* gas-phase reaction CH2 → CH + H: PBE0-D3(BJ) d_reactant(C-H), leaving ligand 1.078 Å, summed Wiberg-Mayer bond order to the departing ligand 0.95, reciprocal of the compliance constant of the bond that breaks 582 N/m, QTAIM charge of the leaving ligand in the reactant 0.09 e, non-ZPE-corrected dissociation energy to fragments in their unrelaxed geometries 466 kJ mol⁻¹